Crystal & Space group & System & Theory & Remark & Result & measured \\
\hline
Ba3Ge7S17 & P1 & compare: mixture & LDA & - & V_LDA 22.44 Å³/atom; LDA-calculated formation enthalpy ΔHf at 0 K -0.781 eV atom⁻¹ & - \\
phosphoryl fluoride (POF3) & R-3m & - & r²SCAN+D4 & - & magnetic moment per atom 0.0 μB per atom & - \\
RbGaRu2O6 & P21/m & - & r²SCAN+rVV10 & - & D_calc 5.01 g/cc; signed distance to the hull of all other phases (positive above) 85 meV atom⁻¹; E_coh per atom 4.91 eV atom⁻¹; N(EF) 0.22 per eV per atom & - \\
F3LiNi & R-3 & - & r²SCAN+rVV10 & the magnetic order is undecided & magnetic moment per atom 0.0 μB per atom & - \\
cobalt trifluoride (CoF3) & C2/c & - & r²SCANh & - & calculated smallest direct band-gap energy Eg,dir 2.95 eV; D_calc 4.03 g/cc & CoF3 (phase not stated): density = 3.88 g/cm³ (hexagonal crystals) \\
Bi2Br6Sn3 & R-3m & - & vdW-DF-cx & - & ΔHf -0.6 eV atom⁻¹ & - \\
Al2GdPd & Cmcm & - & PBE & - & largest atom-resolved magnetic moment 7.02 μ_B; magnetisation μ0M 1.10 T; Fermi-level spin polarization magnitude 34 %; ferromagnetic stabilization energy relative to the lowest competing magnetic order 15 meV per magnetic atom & - \\
B3LuO6 & Cc & - & PBE & - & cell volume per atom 9 Å³/atom & - \\
BeI4Mg & I-42m & - & r²SCAN+rVV10 & - & cell volume per atom 36 Å³/atom & - \\
iridium pentafluoride (IrF5) & C2221 & - & r²SCAN & - & D_calc 5.63 g/cc; signed distance to the hull of all other phases (positive above) 3 meV atom⁻¹; E_coh per atom 3.53 eV atom⁻¹ & - \\
orthorhombic arsenic pentoxide & - & - & r²SCAN & - & magnetic moment per atom 0.0 μB per atom & - \\
NaLi2AlF6 & Pc & - & r²SCAN+rVV10 & - & cell volume per atom 10 Å³/atom & - \\